Compound & Space group & System & Theory & Remark & Result \\
\hline
hexagonal Ru & No. 194 & substitutional Se solute on the Ru site at the (0001) growth fault (I1) & r²SCAN & this method missed its lab check; the reference site may not be converged & Δγ per 1% of sites (dilute random solution estimate) -26.4 mJ/m² \\
diamond (Fd-3m) with B on 1.56% of the C sites (2.8×10²¹ cm⁻³) & - & periodic array of neutral dopants, at the undoped r2SCAN lattice, no spin-orbit coupling & HSE06 on r2SCAN geometries & not checked against measurements & valence-band shift ΔE_v relative to the undoped crystal, aligned at the host cores 0.340 eV; valence-band-edge spectral weight after doping 95 %; B-projected weight of the valence-band edge 4.1 %; conduction-band shift ΔE_c relative to the undoped crystal, aligned at the host cores 0.130 eV; CBM spectral weight 98 %; B-projected weight of the conduction-band edge 0.9 % \\
InGaZnO4 & P2/m & Se on O's site, Ga and Zn ordered in rows, charge +1, spin 1/2, on the O site with 2 Ga and 2 Zn at a mean 2.03 Å, about Cs symmetry, nucleus: Ga with 3 O at 1.81 to 1.88 Å and 1 Se at 2.33 Å, 2.33 Å from the atom with the most spin, mean of 2 alike & HSE & this charge is never the stable one; the sign means little, as η is near 1 & ⁶⁹Ga quadrupole coupling constant 29.8 MHz; η_Q 0.99 \\
the aqueous conversion of [Ni(CH3O3S)(H2O)5]⁺ (octahedral, triplet, ligand bound by 1 sulfuryl O) to [Ni(CH3O3S)(H2O)4]⁺ (octahedral, triplet, ligand bound by 2 sulfuryl O) & - & balanced by liquid water; ligand, in any protonation state: methanesulfonate & PBE0-D3(BJ)/SMD//B3LYP-D4 with no outer waters & not checked against measurements & ΔG° at 25 °C 22.9 kJ/mol \\
dissociative ionization of gaseous W(CO)₅(N₂) to W(CO)₅⁺ + N₂ + 2e⁻ by electron impact & - & - & ωB97M-V//ωB97X-D3(BJ) & not checked against measurements; far from the other functionals & thermochemical threshold at 0 K 8.86 eV \\
reaction NiCp(NO)* → Ni(cyclo[CCHCHCHCH])(NO)* + H* on Si-terminated NiSi2(111) & - & - & harmonic transition-state theory on rev-vdW-DF2 & this method missed its lab check on barriers; the barrier may be too low, as DFT didn't follow the whole path & log₁₀ of the forward rate constant k_f (s⁻¹) at 200 °C 0.9; log₁₀ of the forward rate constant k_f (s⁻¹) at 300 °C 3.0; log₁₀ of the forward rate constant k_f (s⁻¹) at 400 °C 4.4; 300 °C reverse rate constant per site at unit coverages, log10(k/s⁻¹) 0.5; log10 of the reactive uptake coefficient per gas-surface collision at T = 300 °C -1.1 \\
amorphous Si3N4 with 4.3 NH2 and 4.3 NH per nm² & - & tetrakis(dimethylamido)hafnium adsorbed on a full inhibitor layer of butyltrihydroxysilane (bound by Si(nBu)(OH)3 + NH2* → SiC4H11O3* + NH3; 3.4 per nm²), 1.16 nm² cell, gas at 10 Pa & transition-state theory on HSE06-D3(BJ)//r2SCAN+rVV10 & not checked against measurements; one patch of a glass that a learned potential made; the slab has a lower form; with estimated vibrations & log10 of the fractional coverage of physisorbed or chemisorbed intact molecules in equilibrium with the gas at 250 °C, not counting reactions -8.6 \\
H_i defect in amorphous In-Ga oxide, cation ratio In:Ga = 1:1 & - & charge +1, as a hydroxyl whose O is bonded to In at 2.13 Å, In at 2.16 Å, Ga at 2.28 Å, with the next O 1.85 Å from H & r²SCAN & a learned potential made the glass; this method's wavenumbers just missed their lab check & ν_O-H (harmonic) 3333 cm-1; O–H bond length 0.985 Å; Bader charge on H 0.63 e \\
Si₃₂C₁₆O₄₈H₃₂ model of organosilicate glass (SiCOH) in which one bridge in four is CH₂ & - & reaction Si-C + NH3 → Si-NH2 + H-C of one molecule with one Si-C bond, at one 1.87 Å bond picked as typical, with the attacked Si bonded to 2 O and 2 C, and the leaving C to 2 H and 2 Si at angles of 108°, 108° and 120° to the bond & r2SCAN+rVV10 & this method missed its lab check on reaction energies; the glass is a bond-switching model & net reaction energy E_rxn (reference: molecule in vacuum and empty glass matrix, negative values favorable) 0.34 eV \\
amorphous In-Ga-Zn oxide (In:Ga:Zn = 4:1:1) & - & In atom (bonded to 6 O; 3.65 Å from the defect) at an O vacancy holding one H (charge -1; as H on metal; the missing O was bonded to 2 In and 2 Ga; nearest metals Ga at 1.8 Å, Ga at 2.2 Å, In at 2.3 Å, In at 2.3 Å and Ga at 3.4 Å) & HSE06 on r2SCAN geometries & such values missed their lab check, which had only other elements; a learned potential made the glass; the structure isn't a minimum in HSE06; it may ionize in a larger cell; metals trap two of the electrons, and in HSE06 such forms are almost never as stable as charge +1; the sign means little, as η is near 1 & ¹¹⁵In quadrupolar coupling constant C_Q 209 MHz \\
Sb_6 cluster on monolayer WS₂ & - & unreacted with the surface & HSE06+D3(BJ)//r2SCAN+rVV10 & the same calculation in r2SCAN+rVV10 missed its lab check; the flat form isn't level & energy of the heaped or upright form less the flat-lying form -1.87 eV \\
electron-attachment-induced fragmentation of vapor-phase CHFBrI into CHFBr⁻ and neutral I & - & - & r2SCAN-D4//ωB97X-D3(BJ) & not checked against measurements & thermochemical threshold at 0 K 0.77 eV \\